Computed values

formula, system, theory, remark, result
"F/SiO2(0001) (α-quartz, F coverage 9.7 nm⁻²)", "etch step (*O)SiF3 + CH3F(g) → *OCH3 + SiF4(g) (CH3F breaking the last Si-O back bond; once the site has reacted with 1 HF), in-plane cell area of 1.44 nm²", rev-vdW-DF2//r2SCAN+rVV10, not checked against measurements, adsorption energy E_ads before reaction (negative = exothermic) -0.23 eV
Si(110) surface with each topmost Si atom bonded to one H atom, "etch step (*Si)(*SiH)2SiF + H2O2(g) → (*Si)(*SiH)SiF(OH) + *SiH(OH) (H2O2 breaking the Si-Si chain bond), in-plane cell area of 1.25 nm²", rev-vdW-DF2//r2SCAN+rVV10, not checked against measurements, adsorption energy E_ads before reaction (negative = exothermic) -0.26 eV; energy change on forming the product from the separated reactants -3.91 eV